Calculated properties

Q: What does HSE06 hybrid DFT give for orthorhombic Pd5NiHf3Mg3 in Cmm2 (8 GPa)?
A: The volume per atom is 16.1 Å³/atom.

Task: estimate the MACE-MPA-0 (machine-learned potential) result for rhombohedral Rb4NaNBr2 in R-3m (remark: doubtful: it relaxed to a cell whose proportions differ from the given one's by over 8%).
Answer: volume per atom 37.4 Å³/atom

Q: What does r2SCAN meta-GGA give for YPt2Al in P63/mmc?
A: The volume per atom is 18.6 Å³/atom.

Task: estimate the rev-vdW-DF2 result for monoclinic Sb4Se4TeS in P2/m.
Answer: volume per atom 28.2 Å³/atom

Q: What does MS1 give for trigonal RuHf2 in P-3m1?
A: The volume per atom is 17.9 Å³/atom.

Task: estimate the vdW-DF3-opt1 result for tetragonal Al2AgRu3Ti2 in I-4m2.
Answer: volume per atom 14.2 Å³/atom

Q: What does r2SCAN meta-GGA give for tetragonal TiZrSi in I4/mmm?
A: The volume per atom is 17.6 Å³/atom.

Task: estimate the PET-OMat-S (machine-learned potential) result for tetragonal Mg2Zn in I4/mcm.
Answer: volume per atom 19.9 Å³/atom